DFT results

Formula  Case  Theory  Remark  ¹⁷O NMR quadrupolar coupling parameter C_Q [MHz]  EFG asymmetry parameter η
InGaZnO₄ quenched into the amorphous state at 3 K ps⁻¹  O atom (neighbours Ga at 1.82 Å (which has 4 O), Zn at 1.98 Å (5 O), Zn at 2.03 Å (4 O), In at 2.24 Å (6 O); 2.3 Å from the defect) at an O vacancy (charge +2; the missing O was bonded to 2 Ga and 2 Zn; nearest metals Ga at 2.1 Å, Zn at 2.2 Å, Zn at 2.3 Å, Ga at 2.3 Å and In at 3.4 Å)  LAK on r2SCAN geometries  such values missed their lab check; a learned potential made the glass; the sign means little, as η is near 1  -2.57  0.92